According to HSE06, Ca4Ag2AuBi in R-3m, no. 166 (remark: doubtful: the cell and its end members may not have kept one structure) has an enthalpy of mixing ΔH_mix from the R-3m end members Ca4Ag3Bi and Ca4Au3Bi of -2.574 meV per atom.